First-principles data

Compound & Space group & System & expt. & Functional & Calculated band gap [eV] \\
\hline
LaGaO3 & Pm-3m & - & LaGaO3 (orthorhombic perovskite, Pnma): band gap = 4.4 eV & vdW-DF & 3.60 \\
C18H12Br4 & P-1 & - & - & LC-ωPBE & 6.51 \\
MgLa2SiO6 & R-3 & -3.6% biaxial strain in (0001), no Poisson relaxation & - & PBEsol & 3.70 \\
UPd2Si2 & I4/mmm & - & band gap = 0 eV (ThCr2Si2 type, a metal, no gap) & r2SCAN & 0.00 \\
In6AlP7 & R3m & - & - & HSE06 & 1.63 \\
Hf2ZrSn2Se10 & P-3m1 & +2% biaxial strain in the (0001) plane & - & r2SCANh & 1.31 \\
C14H6Br2O2 & P-1 & external pressure of 2 GPa & - & HSE06+D3(BJ) & 2.04 \\
GaAl3N2As2 & Cm & -1.5% biaxial strain in (010), no Poisson relaxation & - & HSE06 & 0.59 \\
Sc4ZrN5 & I4/m & (100) in-plane biaxial strain of +1% & - & r2SCAN & 0.00 \\
BAl5N5Sb & P3m1 & - & - & HSE06 & 0.00 \\
MnAuNiAl & Pmmm & constrained to the MnRhNiAl lattice & - & LDA & 0.00 \\
RhAl5 & P4/mmm & - & - & PBEsol & 0.00 \\
Hf3Ti3GeSi2 & P-62m & - & - & HSE06 & 0.00 \\
Na6AsPS8 & Pm & uniaxially strained by +1% along [001] & - & HSE06 & 3.43 \\
PtSTe & F-43m & - & - & HSEsol & 1.06 \\
SbTeSe4 & C2/m & ordered R-3m structure & - & rev-vdW-DF2 & 0.00 \\